Calculated properties

At the DFT-r2SCAN level, BaPd(IO3)4 (space group P1) shows a nearest-neighbour I–O distance of 1.80 Å, a nearest-neighbour Pd–O distance of 2.00 Å and a nearest-neighbour Ba–O distance of 2.74 Å.
At the DFT-r2SCAN level, FeAgZn2 (space group R-3m) shows a nearest-neighbour Fe–Zn distance of 2.61 Å and an Ag–Ag nearest-neighbor distance of 2.74 Å.
At the DFT-r2SCAN level, BaSr5 (space group C2/m) shows a Sr–Sr nearest-neighbor distance of 4.14 Å and a nearest-neighbour Ba–Sr distance of 4.26 Å.
According to DFT-r2SCAN, CaBiF5 (space group P21/c) has a nearest-neighbour Bi–F distance of 2.17 Å and a nearest-neighbour Ca–F distance of 2.25 Å.
At the DFT-r2SCAN level, CsNa2TcO4 (space group I-42m) shows a nearest-neighbour Tc–O distance of 1.84 Å, a nearest-neighbour Na–O distance of 2.38 Å and a nearest-neighbour Cs–O distance of 2.96 Å.
At the DFT-r2SCAN level, Zr6NbIr5 (space group Cmmm) shows a nearest-neighbour Zr–Ir distance of 2.84 Å and a nearest-neighbour Zr–Nb distance of 2.87 Å.
According to r2SCAN+rVV10, C12H14N2O2 (space group P-1) has a nearest-neighbour H–N distance of 1.01 Å, a nearest-neighbour C–H distance of 1.08 Å, a nearest-neighbour C–O distance of 1.25 Å, a nearest-neighbour C–N distance of 1.34 Å and a C–C nearest-neighbor distance of 1.36 Å.
According to DFT-r2SCAN, PdRhTe3 (space group Cmc21) has a nearest-neighbour Rh–Te distance of 2.65 Å and a nearest-neighbour Pd–Te distance of 2.68 Å.
According to r2SCAN+U, BiCdPuO6 (space group P-31c) has a nearest-neighbour Pu–O distance of 2.01 Å, a nearest-neighbour Bi–O distance of 2.34 Å and a nearest-neighbour Cd–O distance of 2.36 Å.
According to DFT-r2SCAN, Ti3RuTe6 (space group R-3) has a nearest-neighbour Ru–Te distance of 2.70 Å and a nearest-neighbour Ti–Te distance of 2.78 Å.
According to DFT-r2SCAN, Nb4ZnC3 (space group P63/mmc) has a nearest-neighbour Nb–C distance of 2.16 Å and a nearest-neighbour Nb–Zn distance of 2.85 Å.
At the DFT-r2SCAN level, Ca2Ag3Al4Sn (space group P-4m2) shows a nearest-neighbour Ag–Al distance of 2.52 Å, a nearest-neighbour Al–Sn distance of 2.75 Å and a nearest-neighbour Ca–Ag distance of 3.29 Å.
At the DFT-r2SCAN level, TaCrB3 (space group Cmcm) shows a B–B nearest-neighbor distance of 1.76 Å, a nearest-neighbour Cr–B distance of 2.19 Å and a nearest-neighbour Ta–B distance of 2.39 Å.
According to r2SCAN+U+rVV10, Cs4CuSb2Cl12 layered double perovskite has a nearest-neighbour Cu–Cl distance of 2.33 Å, a nearest-neighbour Sb–Cl distance of 2.47 Å and a nearest-neighbour Cs–Cl distance of 3.57 Å.
According to r2SCAN+rVV10, C2H18F6N8O2Si (space group P-1) has a nearest-neighbour O–H distance of 0.97 Å, a nearest-neighbour N–H distance of 1.01 Å, a nearest-neighbour C–N distance of 1.33 Å and a nearest-neighbour Si–F distance of 1.69 Å.
According to DFT-r2SCAN, Sc6FeS2 (space group P-62m) has a nearest-neighbour Sc–Fe distance of 2.59 Å and a nearest-neighbour Sc–S distance of 2.77 Å.
At the r2SCAN+rVV10 level, C5H7CdCl2NO2 (space group P212121) shows a nearest-neighbour H–O distance of 0.98 Å, a nearest-neighbour H–C distance of 1.08 Å, a nearest-neighbour N–O distance of 1.33 Å, a nearest-neighbour Cd–O distance of 2.32 Å and a nearest-neighbour Cd–Cl distance of 2.59 Å.
According to DFT-r2SCAN, CaAg2In5 (space group Immm) has a nearest-neighbour Ag–In distance of 2.73 Å and a nearest-neighbour Ca–Ag distance of 3.37 Å.
At the DFT-r2SCAN level, Y2Pt4ZnSn3 (space group P-4m2) shows a nearest-neighbour Pt–Sn distance of 2.55 Å, a nearest-neighbour Pt–Zn distance of 2.63 Å and a nearest-neighbour Y–Pt distance of 3.25 Å.
According to DFT-r2SCAN, FrAm(SO4)2 (space group P-1) has a nearest-neighbour S–O distance of 1.45 Å, a nearest-neighbour Am–O distance of 2.34 Å and a nearest-neighbour Fr–O distance of 3.25 Å.
At the r2SCAN+rVV10 level, MgCdSe2 (space group Cm) shows a nearest-neighbour Mg–Se distance of 2.56 Å and a nearest-neighbour Cd–Se distance of 2.64 Å.
At the DFT-r2SCAN level, NaLiSiAs2 (space group C2/m) shows a nearest-neighbour Si–As distance of 2.35 Å, a nearest-neighbour Li–As distance of 2.49 Å and a nearest-neighbour Na–As distance of 3.03 Å.
At the DFT-r2SCAN level, BaSnGe (space group P3m1) shows a nearest-neighbour Sn–Ge distance of 2.79 Å and a nearest-neighbour Ba–Ge distance of 3.28 Å.
According to r2SCAN+rVV10, PdAu2Te6 (space group P-31m) has a nearest-neighbour Pd–Te distance of 2.72 Å and a nearest-neighbour Au–Te distance of 2.83 Å.